Computed values

compound & functional & remark & reaction energy (each species adsorbed separately) [eV] \\
\hline
the reaction cyclo[C(C(CH)(CH2))CH(O)CHC(C)CHCH]* + O* → cyclo[C(C(C)(CH2))CH(O)CHC(C)CHCH]* + OH* on Ru(0001) & RPBE//rev-vdW-DF2 & not checked against measurements & 0.50 \\